We ran r²SCAN on NaSrPd4 (space group F-43m, No. 216) and found that its ε″ (interband, 0.5 eV) is 18, its ε″ (interband, 0.75 eV) is 25, its ε″ (interband, 1 eV) is 34, its ε″ (interband, 1.25 eV) is 31, its ε″ (interband, 1.5 eV) is 35 and its ε″ (interband, 2 eV) is 16.
We ran r²SCAN on MgNiRh2N (space group P4/mmm, No. 123) and found that its ħω_p is 3.80 eV, its root-mean-square Fermi velocity is 3.36 ×10⁵ m/s, its bulk resistivity × electron mean free path is 12.1 ×10⁻¹⁶ Ω m², its lowest plasma frequency ω_p is 3.70 eV, its plasma frequency along the direction where it is highest is 4.00 eV and its figure of merit ρλ along the optimal transport axis is 11.4 ×10⁻¹⁶ Ω m².
When C3H5NO3 (space group P21/c, No. 14) is calculated with r²SCAN+rVV10, the nitrogen electric field gradient (V_zz) is -6.77 ×10²¹ V/m², the EFG asymmetry parameter η at the N site is 0.35, the magnitude of the N quadrupole coupling constant is 3.35 MHz and the highest nuclear quadrupole resonance frequency of nitrogen is 2.80 MHz.
We ran r²SCAN on Th2RhB10 (space group Pbam, No. 55) and found that its density of states at the Fermi level is 0.18 per eV per atom.
When RbTl4Cl5 (space group Immm) is calculated with r²SCAN+rVV10, the calculated smallest direct gap including spin–orbit coupling (SOC) is 2.71 eV.
When C12H9Br2NO2S (space group P-1, No. 2) is calculated with r²SCAN+rVV10, the atomic volume is 11.6 Å3/atom.
We ran r²SCAN+rVV10 on the 193Ir nuclear gamma resonance (NGR) spectrum of SrCaIrZn (space group R3m, No. 160) and found that its Ir isomer shift relative to Ir metal is 1.48 mm/s.
We ran r²SCAN+rVV10 on Rb3CeSb2Te6 (space group C2/m, No. 12) and found that its nearest-neighbour Sb–Te distance is 3.10 Å, its nearest-neighbour Ce–Te distance is 3.20 Å and its nearest-neighbour Rb–Te distance is 3.59 Å.
When Nd2Te4O11 (space group C2/c, No. 15) is calculated with r²SCAN, the B/G is 1.51, the longitudinal sound velocity is 4.09 km/s, the transverse sound velocity is 2.43 km/s, the mean acoustic wave velocity is 2.69 km/s, the Debye temperature T_D is 321 K and the minimal lattice thermal conductivity (k_min) is 0.80 W/(m·K).
When BiCo3O8 (space group P21, No. 4) is calculated with r²SCAN+U, the CBM effective mass is 16.00 m0.
When KGaF4 (space group Cmcm, No. 63) is calculated with r²SCAN, the K 3p orbital occupancy per atom is 6.0, the occupied K 3p band center relative to the valence band maximum is -8.85 eV, the Ga 4s orbital occupancy per atom is 0.4, the occupied Ga 4s band center relative to the valence band maximum is -5.01 eV, the Ga 4p orbital occupancy per atom is 0.6 and the occupied Ga 4p band center relative to the valence band maximum is -2.90 eV.
We ran r²SCAN on LaCu4Ga8 (space group I4/mmm, No. 139) and found that its average La Bader charge is 1.36 e, its average Cu Bader charge is -0.21 e and its average Ga Bader charge is -0.06 e.